r2SCAN run on (001) Bi3InO6 surface [Cmc21] finished: surface energy = 0.48 J/m²
r2SCAN run on Hf2Hg [I4/mmm], (107) surface finished: surface energy = 1.68 J/m²
r2SCAN run on (115) SrNi2P4 surface [Fddd], ISPIN = 1 finished: surface energy = 0.86 J/m²
r2SCAN run on (11-20) ordered GeTe0.75Se0.25 surface [R3m] finished: surface energy = 0.28 J/m²
r2SCAN run on (-311) ordered Hf0.875Zr0.125O2 surface [P-1] finished: surface energy = 1.45 J/m²
r2SCAN run on (331) HfZr4O surface [C2/c] finished: surface energy = 1.90 J/m²
r2SCAN run on (113) Sr(N3)2 surface [Fddd] finished: surface energy = 0.31 J/m²
r2SCAN run on (20-21) PrRh6P4 surface [P-6] finished: surface energy = 1.32 J/m²
r2SCAN+rVV10 run on (001) Cs2Cd3Te4 surface [Ibam] finished: surface energy = 0.29 J/m²
r2SCAN run on (111) Fe6Ga2B surface [Fm-3m] finished: surface energy = 1.80 J/m²
r2SCAN run on LaAgSe2 [P21/c], (110) surface finished: surface energy = 0.54 J/m²
r2SCAN run on (310) Lu3Au3Bi4 surface [I-43d] (remark: perhaps lowered by a distortion) finished: surface energy = 0.74 J/m²
r2SCAN run on (10-17) ScFeCo2 surface [R-3m] finished: surface energy = 2.32 J/m²
r2SCAN+rVV10 run on Cu4TiTe4 [I-42m], (105) surface finished: surface energy = 0.65 J/m²
r2SCAN run on (321) A15 V3Ni surface finished: surface energy = 2.84 J/m²
r2SCAN run on GaSn2Bi [R3m], (01-18) surface finished: surface energy = 0.55 J/m²
r2SCAN+rVV10 run on (01-11) Li3LaAs2 surface [P-3m1] finished: surface energy = 0.75 J/m²
r2SCAN run on calcite LuBO3 [R-3c], (10-14) surface finished: surface energy = 0.99 J/m²
r2SCAN+rVV10 run on Mg2GaSbN4 [Pmn21], (110) surface finished: surface energy = 1.61 J/m²
r2SCAN run on (31-3) ordered Mg0.75Cd0.25O surface [Cm] finished: surface energy = 1.29 J/m²
r2SCAN run on (01-12) Ba5Cr5O14 surface [P-3m1] finished: surface energy = 0.88 J/m²
r2SCAN run on (001) Sr3Al2Ge2 surface [Immm] finished: surface energy = 0.44 J/m²
r2SCAN+rVV10 run on (111) AgMgInSe3 surface [Cm] finished: surface energy = 0.57 J/m²
r2SCAN run on (10-1) Zr2PtSi2 surface [C2/m] finished: surface energy = 2.03 J/m²
r2SCAN run on (332) Co2B surface [I4/mcm] finished: surface energy = 2.77 J/m²
r2SCAN+rVV10 run on (111) ZrSnO4 surface [P2/c] finished: surface energy = 1.54 J/m²
r2SCAN run on Cd2ZnSe2S [Cmc21], (110) surface finished: surface energy = 0.37 J/m²
r2SCAN run on Ca5Al2Bi6 [Pbam], (201) surface finished: surface energy = 0.50 J/m²
r2SCAN+rVV10 run on (010) AlCl3 surface [C2/m] finished: surface energy = 0.10 J/m²
r2SCAN run on (0001) Ni3InGe2 surface [P6/mmm], ISPIN = 1 finished: surface energy = 1.30 J/m²
r2SCAN+rVV10 run on (102) Ag2GaBSe4 surface [I-4] finished: surface energy = 0.48 J/m²
r2SCAN run on (201) Ag2SnTe2Se surface [Cmc21] (remark: perhaps lowered by a distortion) finished: surface energy = 0.26 J/m²